First-principles data

r2SCAN+rVV10 gives an F atom (bonded to C; one of 6 alike) of intact adsorbed hexafluoroacetylacetone (enol) on amorphous Al2O3 surface at a coverage of 7.2 OH per nm² (at a coverage of 0.90/nm²) (remark: one small patch, and a learned potential made the glass; the surface is metastable, as it has a lower form) a d_F-C of 1.33 Å and a z − z(top heavy atom of the adsorbate-free surface) of 2.9 Å.